First-principles data

Mn at the Σ7 (21-30)[0001] STGB in hcp Ru, areal solute density 1.64 atoms/nm² / r2SCAN (remark: this method missed its lab check) / impurity segregation energy at its preferred segregation site, relative to its preferred site in bulk ruthenium (negative if bound) -0.72 eV